First-principles data

Task: estimate the DFT (r2SCAN) result for intermetallic Mg3MnIr2 (Fd-3m).
Answer: field gradient Vzz (Mg) -2.46 ×10²¹ V/m², field gradient's asymmetry (Mg) 0.47, quadrupole coupling size (Mg) 11.8 MHz, highest NQR line (Mg) 3.42 MHz, field gradient Vzz (Mn) -3.01 ×10²¹ V/m² and field gradient's asymmetry (Mn) 0.01

Task: estimate the r2SCAN+rVV10 result for Fr3Br2F (Cmcm).
Answer: field gradient Vzz (F) 0.25 ×10²¹ V/m² and field gradient's asymmetry (F) 0.44

Task: estimate the r2SCAN+rVV10 result for SnTe2 (I4/mmm).
Answer: field gradient Vzz (Sn) -2.53 ×10²¹ V/m² and field gradient's asymmetry (Sn) 0.00

Q: What does DFT (r2SCAN) give for Rb2HfTeO6 (Fm-3m)?
A: The field gradient Vzz (Rb) is 0.00 ×10²¹ V/m², the field gradient Vzz (Hf) is 0.00 ×10²¹ V/m², the field gradient Vzz (Te) is 0.00 ×10²¹ V/m², the field gradient Vzz (O) is 13.1 ×10²¹ V/m², the field gradient's asymmetry (O) is 0.00 and the quadrupole coupling size (O) is 8.14 MHz.